Calculated properties

BaGa3Sn2 (P-3m1) was studied in WC (remark: doubtful), where its density of states within about 0.4 eV of the Fermi level equals 0.379 states/eV per atom.

Neutral antisite magnesium on the palladium sublattice (12-fold site) in tetragonal MgPd$_{5}$P (No. 123) (28-atom cell) was studied in DFT-r2SCAN, where its mean outward shift of the defect site's first shell of neighbours equals 0.014 Å and its largest shift of a host atom equals 0.132 Å.

The (10-10) surface of IrPd3 (P-3m1) (9.4 Å film) was studied in rVV10, where its calculated band gap equals 0.00 eV.

monoclinic ordered Sn$_{0.5}$SiGe$_{1.5}$N$_{4}$ (No. 6) was studied in DFT-PBEsol, where its electron effective mass equals 0.31 electron masses.